According to r2SCAN ΔSCF on r2SCAN+rVV10 geometries, a surface O atom (bonded to H and Ti, and to Al of the adsorbate; donating an H bond to O; level with the adsorbate-free surface's top heavy atom) beside intact adsorbed AlMe3 on hydroxylated anatase TiO$_{2}$(001) surface (4.7 terminal OH/nm²) (at a coverage of 0.78/nm²) (remark: its lab check passed, but had no case like this; the real surface's full reconstruction is left out; at best metastable, as a reacted form is lower) has an O 1s core-level binding energy (CLBE, from the surface's pre-adsorption vacuum level, aligned to one measured peak) of 536.85 eV, an O 1s binding energy shift relative to the substrate peak of 1.20 eV, an initial-state part of BE(O 1s) − BE(substrate O 1s) of 0.08 eV and a final-state (screening) contribution to the O 1s binding energy shift from the substrate line of 1.12 eV.